Computed values

corundum-type V$_{2}$O$_{3}$ (space group #167); r2SCAN+U; D$_{calc}$ 4.90 g cm⁻³; vs experiment: density = 4.87 g/cm³ (corundum, given as specific gravity)
LiNi$_{3}$B$_{2}$ (space group #180); r²SCAN; D$_{calc}$ 5.97 g cm⁻³; decomposition energy ΔE$_{d}$ (compound minus competing phases) -28 meV atom⁻¹; cohesive energy (E$_{coh}$) 5.00 eV/atom; D(E$_{F}$) 0.23 per eV per atom
BiB$_{2}$O$_{3}$F$_{3}$ (space group #1); HSE; calculated bandgap energy 6.21 eV
K$_{2}$Na$_{3}$AuO$_{4}$ (space group #12); r2SCAN+rVV10; D$_{calc}$ 4.17 g cm⁻³; decomposition energy ΔE$_{d}$ (compound minus competing phases) 7 meV atom⁻¹; cohesive energy (E$_{coh}$) 3.30 eV/atom
TlIr5Se8 (space group C2/m); HSE; calculated bandgap energy 0.77 eV
P$_{4}$S$_{6}$Br$_{6}$ (space group #146); r2SCAN+D4; calculated lowest direct bandgap 2.72 eV
(P$_{4}$S$_{4}$)(NH$_{3}$)$_{2}$ (space group #1), gap: HSE06, wavelength: 589, thickness: 500; an independent-particle absorption spectrum (r2SCAN+D4, shifted to HSE06's gap); Abbe number (ν$_{d}$) 16.5
Cs$_{2}$LiPO$_{4}$ (space group #36); r²SCAN; average volume per atom 17.7 A^3/atom
NdAlH$_{6}$ (space group #148); r²SCAN; D$_{calc}$ 4.03 g cm⁻³
Tm$_{2}$Pd$_{2}$Pb (space group #127); GGA-PBE; formation energy -0.84 eV/atom
ordered Hg$_{0.5}$Zn$_{0.5}$F$_{2}$ (space group #65); r²SCAN; average volume per atom 14.0 A^3/atom
MnGe$_{2}$F$_{6}$ (space group #72); r2SCAN+U; formation energy -2.44 eV/atom